Co-Ni compound Co7Ni (#225) by DFT (PBEsol) → density of states within about 0.2 eV of the Fermi energy 1.143 states/eV per atom, spin polarization near the Fermi level -74.88 %, arithmetic mean of the Voigt and Reuss shear moduli 104.2 GPa, Hill Young's modulus EH 271.8 GPa, elastic tensor component C11 304.7 GPa, elastic tensor component C12 195.6 GPa
ScGa5B2N8 (#156), cell parameters taken from ScAl5B2N8 by hybrid DFT (HSE06) → electron effective mass m* 0.79 m0
GdAlH6 (R-3m) by PET-OMat-S (machine-learned potential) → lowest optical-branch frequency at the BZ center (negative for an imaginary mode) -161.2 cm-1
ScSb3Se4Te2, sheet, +3% uniaxial strain in its plane, at right angles to a shortest lattice vector, other dimensions held by DFT (PBEsol) (remark: doubtful) → EA 4.91 eV
SrAl2O4 (P21), -1.5% biaxial strain in the (100) plane, other dimensions held by DFT (r2SCAN) → nearest-neighbor distance averaged over all atoms 1.852 Å, shortest bond length from O to its first coordination sphere 1.735 Å, distance from O to its farthest first-shell neighbor 1.766 Å
UAsS (#139) by DFT (PBEsol) → volumetric mass density 10.02 g cm⁻³, nearest-neighbor distance averaged over all atoms 2.712 Å, unit-cell parameter a 3.817 Å, c 15.70 Å, ⟨dNN⟩ (S site, 5-fold coordination) 2.752 Å [measured: UAsS (PbFCl type, P4/nmm): density 9.326 g/cm³ (X-ray diffraction)]
manganese nickel fluoride (MnNiF6) (#148) by DFT (PBEsol) → V/N 11.5 Å^3/atom
CaFeOSe (P21) by PBEsol+DMFT → max. long-lived d moment (PM state) 3.797 Bohr magnetons, maximum equal-time d-shell moment 3.826 Bohr magnetons
B11 TiAu (P4/nmm), +2% biaxial strain in the (001) plane by DFT (PBEsol) → density of states within about 0.2 eV of the Fermi energy 0.546 states/eV per atom, average Fermi velocity 3.805 10⁵ m/s, strain energy 7.777 meV atom⁻¹, average in-plane stress (tensile positive) 3.936 GPa
strontium zirconium nickel antimonide (SrZrNi2Sb2) (#160) by revTPSS (remark: doubtful: it includes the strain energy of another functional's geometry) → heat of formation -0.66 eV/atom
hafnium ruthenium germanide (HfRuGe) (#46) by DFT (r2SCAN) → density of states within about 0.4 eV of the Fermi energy 0.344 states/eV per atom, relative energy vs. the P-62m polymorph -15.76 meV atom⁻¹
Te (#148), at 1.5 GPa by r²SCAN+rVV10 → electron effective mass m* 0.10 m0 [measured: Te (P3121) at ambient pressure: electron mass 0.08 m_e (density-of-states)]
Ca2LaPt2PdSn3 (#38) by hybrid DFT (HSE06) → density of states within about 0.2 eV of the Fermi energy 0.388 states/eV per atom
Au-Pt compound Au2Pt7 (#162) by hybrid DFT (HSE06) (remark: without LO-TO splitting) → ω_max(Γ) 161 cm-1
titanium tin platinum telluride (TiSn2PtTe8) (#8) by r²SCAN+rVV10 → volumetric mass density 7.090 g cm⁻³, nearest-neighbor distance averaged over all atoms 2.780 Å, unit-cell parameter a 25.07 Å, b 4.024 Å, c 7.219 Å, β (conventional cell) 105.0 deg
Sn2PtS3Se3 (P3m1), -0.8% biaxial strain in the (0001) plane by HSE06+D3 → calculated Eg 1.07 eV
C6H8P2O4S (#11) by rev-vdW-DF2 → hole effective mass (harmonic mean over directions) 0.957 m0
SOCl2 (#14), at 2 GPa by SevenNet-0+D3(BJ) (machine-learned potential) → V/N 19.3 Å^3/atom
SrAl2PbO6 (R32) by SevenNet-l3i5 (machine-learned potential) → lowest optical-branch frequency at the BZ center (negative for an imaginary mode) -139.6 cm-1
Hf-Cu-Sn compound HfCuSn (#194) by DFT (LDA) (remark: doubtful: the k-mesh, or the interpolation on it, may be too coarse) → density of states within about 0.2 eV of the Fermi energy 0.359 states/eV per atom
Sc2Cu2Al2InSn (#65), (100)-plane biaxial strain: +0.75% by PET-MAD-S 1.6 (machine-learned potential) → strain energy 0.883 meV atom⁻¹, average in-plane stress (tensile positive) 1.034 GPa
Co3PtNi2 (P3m1) by EAM (force field) → elastic tensor component C44 57.22 GPa, Poisson's ratio (Hill) 0.344, vL (polycrystal) 4.733 km/s, transverse elastic wave velocity in the polycrystal 2.309 km/s, Debye temperature from elastic constants 339.9 K
SnZn7S7Se (#156) by hybrid DFT (HSE06) → calculated Eg 0.91 eV
Ag3TeSe3Br (#160) by DFT (PBEsol) (remark: without LO-TO splitting) → ω_max(Γ) 227 cm-1